rev-vdW-DF2 gives Ni(PF3)4 adsorbed on Al/Ni-terminated NiAl(110) precovered with 7.3 CH3 per nm² (1.64 nm² cell) a r_max(Ni–P), adsorbate-internal bonds of 2.10 Å and a r_max(F–P), adsorbate-internal bonds of 1.59 Å.